With r²SCAN, we obtain for Zn2SnO4 (P4122) with F on 6.25% of the O sites (3.1×10²¹ cm⁻³) (periodic array of neutral dopants, site beside 3 Zn and 1 Sn, at the undoped r2SCAN lattice, site symmetry 1) (remark: not checked against measurements; another form is close in energy, and other methods may prefer it) a change from spin-orbit coupling in the Fermi level's depth in the band (undoped host with as many electrons in rigid bands) of -0.001 eV. Calculations on HfS2 (P-3m1) with N on 1.04% of the S sites (3.1×10²⁰ cm⁻³) (bulk layered crystal, periodic array of neutral dopants, at the undoped r2SCAN+rVV10 lattice) with r²SCAN on r²SCAN+rVV10 geometries (remark: not checked against measurements) yield a change from spin-orbit coupling in the Fermi level's depth in the band (undoped host with as many holes in rigid bands) of 0.001 eV.